RbKAgAs [P21/m] by HSE06 → lattice constant a 6.427 Å, lattice constant b 6.177 Å, lattice constant c 6.680 Å, density 3.973 g/cm³, mean distance to the nearest neighbour 3.015 Å, mean distance from As to its 2 nearest neighbours 2.546 Å
ordered K₀.₅Na₀.₅C [Pnma, orthorhombic], Sr_K, on 1 of 8 sublattice sites by PBEsol → net spin moment of the cell 0.995 μB, largest spin moment on one atom 0.098 μB
V₆PdSb [Pm3̄, cubic], Au_Pd, on 1 of 4 sublattice sites by PET-OMat-S (machine-learned potential) → substitution energy 0.09 eV
Hf2Fe3Sn [P63/mmc], (10-10) surface, 4.4 Å film by MS-B86bl (remark: doubtful: it includes the strain energy of another functional's geometry) → surface energy 2.29 J/m²
barium zinc oxysulfide (BaZnOS) [P3m1, trigonal], (112̄0) face, d_slab = 6.0 Å by r2SCAN → ionization potential 4.56 eV
MnPt₈ [I4/mmm, tetragonal], Mn_Pt⁰ (next to 1 Mn and 11 Pt), 27-atom simulation cell by r²SCAN+rVV10 → density of states within about 0.4 eV of the Fermi level 0.963 states/eV per atom, spin polarisation near the Fermi level 21.19 %, largest spin moment on one atom 4.134 μB
Fe6Pt2PdNi [P4mm] by PBEsol+DMFT → largest lasting moment of a d shell in the paramagnet 2.624 μB, largest instantaneous moment of a d shell 2.828 μB
SrV₃O₈(1 0 0) slab [C2/m, monoclinic], d_slab = 8.6 Å by SOGGA → largest spin moment on one atom 0.799 μB
MnSn₂O₂Cl₂ [C2/m, monoclinic], free-standing 2D crystal, 2-layer slab by HSEsol (remark: not the ground state) → ionization potential 6.17 eV
CoPdCuSn(112̄0) slab [P3m1, trigonal], d_slab = 5.8 Å by r2SCAN → density of states within about 0.2 eV of the Fermi level 0.392 states/eV per atom, spin polarisation near the Fermi level 12.13 %, largest spin moment on one atom 1.985 μB
ordered Sn₀.₂Ge₀.₈S₀.₈Te₀.₂ [Cm, monoclinic], v_Ge⁰ (site 1 of 4), 30-atom simulation cell by HSE03 → calculated widest gap near the Fermi level 0.392 eV, calculated gap between filled and empty levels 0.000 eV
Ba₅Ag(1 0 1) slab [P4/mmm, tetragonal], d_slab = 8.1 Å by HSE06 → work function 2.34 eV
Al2GaPAs2 [Imm2], (010) surface, 11.9 Å film by HSE06@PBE → ionization potential 5.67 eV
HfZrTi2N4 [R-3m], neutral H interstitial, 32-atom cell by r2SCAN → density of states within about 0.4 eV of the Fermi level 0.376 states/eV per atom
NaPSe₃(0 1 0) slab [C2/m, monoclinic], d_slab = 7.7 Å by HSE06 → ionization potential 5.06 eV
HfZr₂Co₃(101̄0) slab [P3̄m1, trigonal], d_slab = 3.8 Å by r2SCAN (remark: doubtful) → net magnetic moment 0.37 μB per atom